Task: estimate the HSE06 result for lead replacing silver (Pb_Ag) (10-fold site) in Ca-Ag-Ga compound CaAg6Ga4 (P-6m2) (1 in 18) (remark: doubtful: it includes the strain energy of another functional's geometry).
Answer: substitution energy 0.5 eV

Task: estimate the LDA result for iron replacing copper (Fe_Cu) in Co-Au-Cu-Sn compound CoAuCuSn3 (P-3m1) (1 in 6) (remark: doubtful: it includes the strain energy of another functional's geometry).
Answer: substitution energy 0.4 eV